Computed values

Co3N4 [Fd-3m], on the lattice of Co3O4
functional: WC
remark: doubtful
theoretical band gap: 0.00 eV